Calculations on Sm2Cu(SO4)2(TeO3)2 (space group P-1) with r2SCAN shifted to the HSE06 gap yield a refractive index n (λ → ∞) of 1.77, a high-frequency dielectric constant ε$_{∞}$ of 3.13, an optical constant n at 589 nm of 1.79, a long-wavelength birefringence of 0.082, a 589 nm birefringence of 0.091 and a V-number of 55.
Calculations on CsSb2F7 (space group C2/c) with r2SCAN shifted to the HSE06 gap yield a refractive index n (λ → ∞) of 1.61, a high-frequency dielectric constant ε$_{∞}$ of 2.59, an optical constant n at 589 nm of 1.63, a long-wavelength birefringence of 0.081, a 589 nm birefringence of 0.089 and a V-number of 39.
Calculations on RbNaFeBr$_{4}$ (space group #4) with r2SCAN+U+rVV10 shifted to the HSE06 gap yield a refractive index n (λ → ∞) of 1.74, a high-frequency dielectric constant ε$_{∞}$ of 3.02, an optical constant n at 589 nm of 1.77, a long-wavelength birefringence of 0.013, a 589 nm birefringence of 0.015 and a V-number of 29.
Calculations on Ca$_{4}$AsTe$_{2}$Cl (space group #10) with r2SCAN+rVV10 shifted to the HSE06 gap yield a refractive index n (λ → ∞) of 2.44, a high-frequency dielectric constant ε$_{∞}$ of 5.94, an optical constant n at 589 nm of 2.68, a long-wavelength birefringence of 0.036, a 589 nm birefringence of 0.083 and a direct absorption edge (α = 1 μm⁻¹) of 1.84 eV.
Calculations on MgSnTe$_{2}$ (space group #156) with r2SCAN+rVV10 shifted to the HSE06 gap yield a refractive index n (λ → ∞) of 3.16, a high-frequency dielectric constant ε$_{∞}$ of 10.0, an optical constant n at 589 nm of 3.97, a long-wavelength birefringence of 0.117, a 589 nm birefringence of 0.426 and a direct absorption edge (α = 1 μm⁻¹) of 1.85 eV.
Calculations on Mn$_{2}$VO$_{6}$ (space group #136) with r2SCAN+U shifted to the HSE06 gap yield a refractive index n (λ → ∞) of 3.02, a high-frequency dielectric constant ε$_{∞}$ of 9.14, an optical constant n at 589 nm of 2.78, a long-wavelength birefringence of 0.013, a 589 nm birefringence of 0.900 and a direct absorption edge (α = 1 μm⁻¹) of 1.69 eV.
With r2SCAN+rVV10 shifted to the HSE06 gap, we obtain for InSb$_{3}$S$_{6}$ (space group #11) a refractive index n (λ → ∞) of 2.86, a high-frequency dielectric constant ε$_{∞}$ of 8.20, an optical constant n at 589 nm of 3.32, a long-wavelength birefringence of 0.306, a 589 nm birefringence of 0.600 and a direct absorption edge (α = 1 μm⁻¹) of 2.03 eV.
Calculations on Cd$_{2}$TeO$_{5}$ (space group #15) with r2SCAN shifted to the HSE06 gap yield a refractive index n (λ → ∞) of 2.00, a high-frequency dielectric constant ε$_{∞}$ of 3.99, an optical constant n at 589 nm of 2.06, a long-wavelength birefringence of 0.034, a 589 nm birefringence of 0.037 and a direct absorption edge (α = 1 μm⁻¹) of 3.21 eV.